Ga7N2P4As (space group R3m, No. 160) by r2SCAN meta-GGA → formation energy -0.3 eV per atom
Ba2CdCaSe4 (space group P2/m, No. 10) by DFT (PBEsol) → formation energy -1.6 eV per atom
Rb2NaLiZn2Se4 (space group C222, No. 21) by DFT (PBEsol) → formation energy -1.0 eV per atom
BaAg2S2 (space group I4/mmm, No. 139) by MS1 → formation energy -0.9 eV per atom
Ti5Ni3 (space group P4/mmm, No. 123) by DFT (PBEsol) → formation energy -0.3 eV per atom
KIn2TaSe4 (space group I-42m, No. 121) by N12 → formation energy -0.6 eV per atom
Ti4Ag3Hg (space group I4/mmm, No. 139) by DFT (PBEsol) → formation energy 0.0 eV per atom
Zr4PdZn (space group P4/mmm) by DFT (PBEsol) → formation energy -0.4 eV per atom
Cu2CaSiS3Se (space group Cm, No. 8) by DFT (PBEsol) → formation energy -0.8 eV per atom
LaAu3Ge (space group Cm) by PET-OMat-S (machine-learned potential) → formation energy -0.6 eV per atom
Ga2Al2BP5 (space group R3m, No. 160) by optB88-vdW (remark: doubtful: it includes the strain energy of another functional's geometry) → formation energy -0.4 eV per atom
ScZrPd6 (space group P4/mmm, No. 123) by vdW-DF3-opt1 (remark: doubtful: it includes the strain energy of another functional's geometry) → formation energy -0.9 eV per atom
GeSi8C (space group R3m, No. 160) by r²SCAN+rVV10 → formation energy 0.2 eV per atom
ZrInSe (space group P4/nmm) by DFT-LDA → formation energy -0.9 eV per atom
GaBNP (space group Pmc2_1, No. 26) by DFT-LDA → formation energy -0.4 eV per atom
TaV2N3 (space group P6_3mc, No. 186) by vdW-DF-cx (remark: doubtful: it includes the strain energy of another functional's geometry) → formation energy -0.9 eV per atom
ZnSnPAs (space group R3m, No. 160) by HSE06 hybrid DFT → formation energy -0.2 eV per atom
Rh2CuGe (space group Fm-3m, No. 225) by PET-OMAD-S (machine-learned potential) → formation energy -0.4 eV per atom
MgHg3Ir2Cu6 (space group R3m) by DFT (PBEsol) → formation energy 0.1 eV per atom
Cs2TlInTe2 (space group Pm), 2 + 2 superlattice by DFT (PBEsol) → formation energy -0.6 eV per atom
Ti8CuAgZn2 (space group I4/mmm, No. 139) by HSE06 hybrid DFT → formation energy -0.1 eV per atom
AgSbSe (space group Pnma, No. 62) by SOGGA → formation energy 0.0 eV per atom
CdPbF6 (space group R-3) by optB88-vdW → formation energy -2.2 eV per atom
AgAlSiTe3Se (space group P1, No. 1) by DFT-LDA → formation energy -0.3 eV per atom